According to r²SCAN, Ti2CrIn in P4/mmm has a total magnetic moment per atom of 0.0 μB per atom. According to r²SCAN+U+rVV10, Cu5CdBr12 in C2/m has a total magnetic moment per atom of 0.0 μB per atom. At the r²SCAN level, Mn2RuGe in F-43m shows a total magnetic moment per atom of 0.0 μB per atom. According to r²SCAN, RbOsF6 in R-3 has a total magnetic moment per atom of 0.0 μB per atom. At the r²SCAN level, PdAuF6 in P-1 shows a total magnetic moment per atom of 0.0 μB per atom. At the r²SCAN level, NaTl4Np3O12 in Im-3m shows a total magnetic moment per atom of 0.0 μB per atom. According to r²SCAN, Co2Ni5Pt2 in C2/m has a total magnetic moment per atom of 1.0 μB per atom. At the r²SCAN+rVV10 level, MnTaS4 in P2/m shows a total magnetic moment per atom of 0.6 μB per atom. According to r²SCAN, Sc3Co8Ge in R3m has a total magnetic moment per atom of 0.9 μB per atom. At the r²SCAN+U level, Cs3NpF7 in Cm shows a total magnetic moment per atom of 0.3 μB per atom. At the r²SCAN+U level, WP4O12 in C2/m shows a total magnetic moment per atom of 0.0 μB per atom. At the r²SCAN+U level, Rb3V(PO4)2 in P-3m1 shows a total magnetic moment per atom of 0.0 μB per atom. At the r²SCAN+U level, KUTiO5 in C2/c shows a total magnetic moment per atom of 0.0 μB per atom. According to r²SCAN+rVV10, La7RuCl12 in R-3 has a total magnetic moment per atom of 0.0 μB per atom. According to r²SCAN+U+rVV10, Rb2TlMn2Cl7 in I4/mmm has a total magnetic moment per atom of 0.0 μB per atom. At the r²SCAN level, MnPd4Pt in Cmmm shows a total magnetic moment per atom of 0.9 μB per atom. According to r²SCAN+rVV10, InTi5Te8 in C2/m has a total magnetic moment per atom of 0.3 μB per atom. According to r²SCAN, VWNi6 in Pmm2 has a total magnetic moment per atom of 0.0 μB per atom. According to r²SCAN+U, Rb3U2NpO9 in P-3m1 has a total magnetic moment per atom of 0.0 μB per atom. At the r²SCAN level, Ti2RhGa3 in P63/mmc shows a total magnetic moment per atom of 0.0 μB per atom. According to r²SCAN, Y2Fe3B6 in Cmmm has a total magnetic moment per atom of 0.0 μB per atom. At the r²SCAN level, Pd14PtBi in Amm2 shows a total magnetic moment per atom of 0.2 μB per atom. At the r²SCAN level, Co2PdGa3 in P4/mmm shows a total magnetic moment per atom of 0.3 μB per atom. According to r²SCAN+U, K3NpPu2O9 in Cm has a total magnetic moment per atom of 0.0 μB per atom.